r2SCAN predicts that Ge₂IrY in Immm (relaxed using the r2SCAN functional, a the shortest axis and c the longest) has a ballistic-limit conductance per cross-sectional area, current crossing the (001) plane of 0.186 ×10¹⁵ S/m², a ballistic-limit conductance per cross-sectional area, current crossing the (100) plane of 0.423 ×10¹⁵ S/m², a ballistic-limit conductance per cross-sectional area, current crossing the (010) plane of 0.180 ×10¹⁵ S/m², a ballistic-limit conductance per cross-sectional area, current crossing the (110) plane of 0.399 ×10¹⁵ S/m², a ballistic-limit conductance per cross-sectional area, current crossing the (101) plane of 0.419 ×10¹⁵ S/m² and a ballistic-limit conductance per cross-sectional area, current crossing the (011) plane of 0.184 ×10¹⁵ S/m².